First-principles data

According to DFT (r2SCAN), CuAu₂AsO₄ (P1, #1) has a magnetization M of 0.00 μB per atom.

According to r2SCANh, ordered CdSn₀.₅Ge₀.₅Sb₀.₁₂₅P₁.₈₇₅ (P1, #1) has a magnetization M of 0.00 μB per atom.

At the r2SCAN+U level, LiFeGe₂O₆ (C2/c, #15) shows a magnetization M of 0.00 μB per atom.

According to DFT (r2SCAN), Sr₃SbBO₃ (P6₃/mmc, #194) has a magnetization M of 0.00 μB per atom.

According to DFT (r2SCAN), the Ba-Pt-Cu compound Ba₂Pt₅Cu₅ (Pmmm, #47) has a magnetization M of 0.00 μB per atom.

At the DFT (r2SCAN) level, Ca7CrTa32O88 (C2) (remark: the magnetic order is undecided) shows a magnetization M of 0.03 μB per atom.

At the DFT (r2SCAN) level, the Ba-In compound BaIn₆ (P4/nbm, #125) shows a magnetization M of 0.00 μB per atom.

At the DFT (r2SCAN) level, DyIr₆B₄ (dysprosium iridium boride) (Pmmm, #47) (remark: 4f moments left out) shows a magnetization M of 0.00 μB per atom.